Calculated properties

At the transition-state theory on RPBE//r2SCAN+rVV10 level, the reaction Ge2H6(g) → GeH3* + GeH3* (dissociative adsorption) at the two atoms of one dimer (bare Si and bare Si) on otherwise Cl-covered Si(001)-2×1 (2.36 nm² cell) (remark: r2SCAN+rVV10 missed its lab check on barriers; a lower path may exist) shows a log₁₀ of the rate of crossing the barrier from the gas, per free site, in s⁻¹, at p = 1 Torr and T = 400 °C of -7.3, a log₁₀ of the rate of crossing the barrier from the gas, per free site, in s⁻¹, at p = 1 Torr and T = 600 °C of -5.2, a log₁₀ of the rate of crossing the barrier from the gas, per free site, in s⁻¹, at p = 1 Torr and T = 800 °C of -3.8 and a log₁₀ of the rate of crossing the barrier from the gas, per free site, in s⁻¹, at p = 1 Torr and T = 1000 °C of -2.8.